{"compound": "low-density a-InGaZnO4 model with ρ = 4.75 g·cm⁻³", "system": "O atom (neighbours Zn at 1.87 Å (which has 3 O), In at 2.09 Å (5 O), In at 2.10 Å (5 O)), pristine, quenched model 4, 1 eV broadening, energies calibrated against the measured ZnO peak", "method": "r²SCAN with half a core hole", "remark": "such values missed their lab check; a learned potential made the glass", "oxygen K-edge absorption peak energy (5th of 5 peaks) [eV]": 541.3}